At the r2SCAN+rVV10 level, the band of the symmetric Si-C stretch of CH3 bonded to Si (mixed with the symmetric Si-O stretch of O bonded to two Si; one mode per cell) at the reacting site before the step O-SiMe3* + SiH2(NEt2)2 → O-SiH2(NEt2)* + SiMe3(NEt2) (earlier: SiMe3(NMe2) binds at O-H and loses NMe2 as HNMe2) on hydroxylated α-cristobalite SiO2(101) (single silanols, 4.9 OH/nm²) (lateral cell size 1.6 nm²) shows a mean length of the stretching bonds of 1.860 Å and a Cartesian force constant between the bond's two atoms (along the bond) of 15.3 eV/Å².